Computed values

1. missing O atom near the interface of amorphous La2O3 with amorphous SiO2, 4.6 Å from interface 2 in a-SiO2, coordinated by 2 Si: DFT (r2SCAN) (remark: one site in one model; one charge is only metastable; includes a wider rearrangement of the stack; not converged with the cell's size; the same calculation in HSE06 missed its lab check) E(+1/0) − EV, with EV of amorphous La2O3 -0.62 eV